DFT results

We ran r2SCAN on MoMn4Ga (F-43m) and found that its mean local plus induced spin moment per Mn atom is 1.8 μ_B.
When CaMn2I6 (P-31m) is calculated with r2SCAN+U+rVV10, the mean local plus induced spin moment per Mn atom is 5 μ_B.
We ran r2SCAN+U on CrO24P6V3 (R3) and found that its mean local plus induced spin moment per Cr atom is 3 μ_B.
When CoBr2·2H2O (C2/m) is calculated with r2SCAN+U+rVV10, the mean local plus induced spin moment per Co atom is 3 μ_B.